Computed values

Zr2OsCo (#166), (110) in-plane biaxial strain of -1.5%; HISS (remark: not the ground state); electronic DOS in a window of about ±0.4 eV centered on the Fermi energy: 0.370 states/eV per atom; largest on-site spin moment: 1.846 μB
MgMnTeO6 (P312), at 6 GPa; mTASK (remark: not the ground state); largest on-site spin moment: 3.075 μB
Cu2Ni3Sn2 (#12); TM; electronic DOS in a window of about ±0.2 eV centered on the Fermi energy: 0.595 states/eV per atom
carbon diselenide (CSe2) (#60); rVV10; cell volume per atom: 28.6 Å^3/atom
ordered In0.375Ga0.125Al0.5Sb0.125As0.875 (#6), (100) in-plane biaxial strain of +1.2%; r2SCAN; cell volume per atom: 26.0 Å^3/atom
Sr4Ir4Ga2SiGe (I4mm); r2SCAN; formation energy per atom: -0.68 eV per atom
beta-cristobalite silica (#122), (100) in-plane biaxial strain of +2.4%; HSE06+BSE; binding energy Eb of the lowest-energy direct exciton: 1.345 eV; refractive index at λ = 589 nm from the Bethe–Salpeter equation: 1.503 [lab value: unstrained SiO2 (quartz, P3121): refractive index 1.553 (at 589.3 nm, 293 K); unstrained SiO2 (α-quartz, P3121): exciton binding energy 0.6 eV (single crystal, approximate, absorption edge minus first exciton peak)]
Sc2S2Te (#164); PET-OMat-S (machine-learned potential); B0: 66 GPa
Al4NP2As (Pmm2); LDA; formation energy per atom: -0.67 eV per atom
Cu2NF (I41/amd); SevenNet-l3i5 (machine-learned potential); lowest optical-branch frequency at the BZ center (negative for an imaginary mode): -136.1 1/cm
orthorhombic tantalum(V) nitride, shear strain of +4.5% between the [001] and [010] directions; HSE06; calculated lowest direct band-gap energy E_dir: 2.428 eV
MgPbP2 (I-42d), +1.6% uniaxial strain along [001]; HSE06; unit-cell parameter a: 5.918 Å; c lattice constant: 12.02 Å; mass per unit volume: 4.629 g/cm3; average nearest-neighbor distance: 2.562 Å; shortest center-to-vertex distance in the Pb coordination polyhedron: 2.604 Å; distance from Pb to its farthest first-shell neighbor: 2.604 Å